cubic Ba2BiScO6 in Fm-3m, cubic | r²SCAN | 11 component of the elastic stiffness tensor in Voigt notation 259 GPa | 12 component of the elastic stiffness tensor in Voigt notation 77.1 GPa | 44 component of the elastic stiffness tensor in Voigt notation 86.9 GPa
monoclinic C6H3Li2N3O7 in P2_1, monoclinic | r²SCAN+rVV10 | ΔEf -0.7 eV/atom